Computed values

* a-HfO<sub>2</sub> (6.7 OH/nm²), reaction [C2H3O2]* + HfCpCl3 → Cl* + [C2H3O2]Hf(C5H5)Cl2* (HfCpCl3 = trichloro(cyclopentadienyl)hafnium) at a full inhibitor layer of acetic acid (bound by AcOH + OH* → C2H3O2* + H2O; 6.7 per nm²), less one molecule per cell,, 1.19 nm² supercell: rev-vdW-DF2//r2SCAN+rVV10 (remark: not checked against measurements; an unconfirmed saddle; one patch of a glass that a learned potential made; other bonds change too) ΔE‡ relative to the separated reactants 0.31 eV, activation energy E<sub>a</sub> referenced to the adsorbed state 1.26 eV
* bare Mo(110) slab, reaction [C4H9S]* + Al(iBu)3 → iBu* + [C4H9S]Al(iBu)2 (Al(iBu)3 = triisobutylaluminium) at a full inhibitor layer of butanethiol (bound by BuSH → C4H9S* + ½ H2; 5.9 per nm²), supercell area 1.54 nm², p<sub>gas</sub> = 10 Pa: transition-state theory on rev-vdW-DF2//r2SCAN+rVV10 (remark: not checked against measurements; an inhibitor lifts off the surface, over an unknown barrier; from a constrained structure, not a true saddle; the final products' energy is unknown; with estimated vibrations) log10 of the net turnover frequency in s⁻¹ at 150 °C, neglecting competing reactions -72.0, log10 of the net turnover frequency in s⁻¹ at 250 °C, neglecting competing reactions -58.9, log10 of the net turnover frequency in s⁻¹ at 350 °C, neglecting competing reactions -50.0
* bare TiN(100) surface, reaction [C2H5S2]* + Ru(EtCp)2 → EtCp* + [C2H5S2]Ru(EtCp)* (Ru(EtCp)2 = bis(ethylcyclopentadienyl)ruthenium) at a full inhibitor layer of 1,2-ethanedithiol (bound by ethanedithiol → C2H5S2* + ½ H2; 3.4 per nm²), less one molecule per cell,, 1.78 nm² supercell: r2SCAN+rVV10 (remark: an unconfirmed saddle; other bonds change too; the reference layer relaxed to a lower form) Bader partial charge on the reacting Ti atom in the transition-state structure 1.85 e, Bader partial charge on the reacting S atom in the transition-state structure -0.53 e, Bader partial charge on the reacting Ru atom in the transition-state structure 0.67 e
* bare W(110) slab, MoCl5 adsorbed on a full inhibitor layer of phenol (bound by phenol → C6H5O* + ½ H2; 2.7 per nm²), less one molecule per cell,, 1.48 nm² supercell: optB88-vdW//r2SCAN+rVV10 (remark: not checked against measurements) molecular E<sub>ads</sub>, negative for exothermic adsorption -4.05 eV